{"formula": "excess fluorine atom in a-Ta50C25N25", "case": "most stable site in one supercell, with Ta atoms at 2.12, 2.16 and 2.52 Å", "xc": "DFT-r2SCAN", "remark": "a most stable site has a host atom moved to another place, and a lower one may have been missed; a learned potential made the glass", "vibrational frequency ν_min of F (lowest of 3 modes, fixed host) [cm⁻¹]": 218, "frequency of the second-lowest of the three fluorine vibrational modes with the host held fixed [cm⁻¹]": 331, "F vibrational frequency (frozen host, highest of three modes) [cm⁻¹]": 412}